Calculated properties

At the PET-OMAD-S (machine-learned potential) level, Ga₆AlP₃Sb₄ [R3m, rhombohedral] shows a lowest ω_opt(Γ) (< 0 if imaginary) of 27.90 cm-1, a κl,avg (300 K) of 11.81 W/(m·K), a basal-plane (⊥ c) lattice thermal conductivity at T = 300 K of 13.19 W/(m·K), a lattice thermal conductivity in the c direction at 300 K of 9.032 W/(m·K) and a mean κ_lat of the monoisotopic crystal at T = 300 K of 12.01 W/(m·K).

According to r2SCAN+D4, LiLa₂CuO₂S₂ [P4̄m2, tetragonal] (+1.6% biaxial strain in the (100) plane) has a lowest ω_opt(Γ) (< 0 if imaginary) of 63.46 cm-1, an ε∞ (isotropic average) of 5.744 and a n∞ (orientational average) of 2.397.

At the DFT-PBEsol level, Rb₂LuBiS₄ [P2/m, monoclinic] (at 4 GPa) shows a lowest ω_opt(Γ) (< 0 if imaginary) of 54.88 cm-1.

At the PET-OMat-S (machine-learned potential) level, Co₃Al₂Ge₂ [Immm, orthorhombic] shows a lowest ω_opt(Γ) (< 0 if imaginary) of 108.8 cm-1.

At the DFT-r2SCAN level, BaGa₂Te₄ [Cccm, orthorhombic] shows a lowest ω_opt(Γ) (< 0 if imaginary) of 30.38 cm-1.

According to DFT-PBEsol, Lu2NBi [P4/nmm] has a lowest ω_opt(Γ) (< 0 if imaginary) of 46.82 cm-1.

According to SevenNet-l3i5 (machine-learned potential), ReB₂ [P6₃/mmc, hexagonal] has a lowest ω_opt(Γ) (< 0 if imaginary) of -52.13 cm-1.

Experimentally, unstrained Al2O3 (phase not stated) has a thermal conductivity of 29 W/(m K). At the DFT-r2SCAN level, θ-Al₂O₃ [C2/m, monoclinic] (+0.8% uniaxial strain along [100]) shows a lowest ω_opt(Γ) (< 0 if imaginary) of 197.8 cm-1, a κl,avg (300 K) of 39.62 W/(m·K) and a mean κ_lat of the monoisotopic crystal at T = 300 K of 39.69 W/(m·K).

According to GFN1-xTB (tight binding), wurtzite InP [P63mc] (-2.4% uniaxial strain along [11-20]) has a lowest ω_opt(Γ) (< 0 if imaginary) of 44.77 cm-1.

At the PET-MAD-S 1.6 (machine-learned potential) level, MgHgS₂ [P3m1, trigonal] shows a lowest ω_opt(Γ) (< 0 if imaginary) of 24.74 cm-1.

At the N12 level, In₅AlAs₃Bi₃ [P3m1, trigonal] (-3% uniaxial strain along [11-20]) shows a lowest ω_opt(Γ) (< 0 if imaginary) of 15.61 cm-1.

At the DFT-PBEsol level, VWCN [Amm2] shows a lowest ω_opt(Γ) (< 0 if imaginary) of 186.8 cm-1, a λ of 0.095 and an electron MFP at 300 K of 24.32 nm.

At the GFN1-xTB (tight binding) level, Sn₂Ge₅C [Cmm2, orthorhombic] shows a lowest ω_opt(Γ) (< 0 if imaginary) of 16.77 cm-1.

According to PET-MAD-S 1.6 (machine-learned potential), LaNi₂PO [Cmcm, orthorhombic] has a lowest ω_opt(Γ) (< 0 if imaginary) of 84.73 cm-1.

At the DFT-r2SCAN level, YSc₅WO₁₂ [P1, triclinic] shows a lowest ω_opt(Γ) (< 0 if imaginary) of 126.1 cm-1, an ε∞ (isotropic average) of 4.697 and a n∞ (orientational average) of 2.167.

At the DFT-r2SCAN level, BaNiF₆ [R3̄m, rhombohedral] shows a lowest ω_opt(Γ) (< 0 if imaginary) of -44.98 cm-1, an ε∞ (isotropic average) of 2.884, a n∞ (orientational average) of 1.698 and a birefringence n∥ − n⊥ relative to the optic axis of 0.058.